DFT results

Crystal	System	Functional	Walk-off angle ρ for the best phase-matched direction at 1550 nm [deg]	Birefringence at 1550 nm	Minimum phase-matchable second-harmonic wavelength λSH [nm]
LiNbO3-type zinc tin trioxide	wavelength: 1550	crystal optics for second-harmonic generation (r2SCAN's bands, shifted to HSE06's gap)	0.8	0.032	635